{"compound": "monoclinic Be2HgZnTeSe3", "space_group": "Cm, No. 8", "system": "biaxial ε∥ = -0.8%, (001) plane", "method": "DFT (r2SCAN)", "maximum distance from Be to its first-shell neighbors [Å]": 2.517, "lattice strain perpendicular to the (001) planes [%]": 0.702}
{"compound": "orthorhombic BeHg3SeTe3", "space_group": "Amm2, No. 38", "system": "pressurized to 1 GPa", "method": "DFT (r2SCAN)", "maximum distance from Be to its first-shell neighbors [Å]": 2.551, "volume change [%]": -2.049}
{"compound": "monoclinic Hg2Be3Se3Te2", "space_group": "Cm, No. 8", "system": "under uniaxial strain of +1% in the [010] direction", "method": "hybrid DFT (HSE06)", "maximum distance from Be to its first-shell neighbors [Å]": 2.489, "⟨ε⊥⟩ [%]": -0.253}